## CrWSi4 (space group F222)
SevenNet-l3i5 (machine-learned potential) results
max. Γ phonon freq. (computed cell): 437.7 cm^-1

## CsRbGeBr₃Cl (space group I4mm)
PET-MAD-S 1.6 (machine-learned potential) results
max. Γ phonon freq. (computed cell): 157.4 cm^-1

## W2O2I5Br3 (space group P1)
r2SCAN+rVV10 results
max. Γ phonon freq. (computed cell): 837.2 cm^-1
alloy formation enthalpy from the I4 parent compounds WOBr₄ and WOI₄: 4.606 meV per atom

## Ta3Nb3Ru2 (space group I4mm)
PET-OMAD-S (machine-learned potential) results
max. Γ phonon freq. (computed cell): 217.0 cm^-1
alloy formation enthalpy from the P4/mmm parent compounds Ta₃Ru and Nb₃Ru: 23.75 meV per atom

## Ba₄RhAsCl₂ (space group P2/m)
r²SCAN results
max. Γ phonon freq. (computed cell): 156.5 cm^-1

## Mn3PtP (space group P-4m2)
SevenNet-0 (machine-learned potential) results
remark: doubtful: it relaxed to a cell whose proportions differ from the given one's by over 8%
max. Γ phonon freq. (computed cell): 474.9 cm^-1

## CsRb₅Au₂Br₄ (space group C2/m)
r²SCAN results
max. Γ phonon freq. (computed cell): 90.44 cm^-1
alloy formation enthalpy from the Immm parent compounds Rb₃AuBr₂ and Cs₃AuBr₂: 2.492 meV per atom

## FeMn4 (space group I4/m), at 4 GPa
PET-OMat-S (machine-learned potential) results
max. Γ phonon freq. (computed cell): 287.2 cm^-1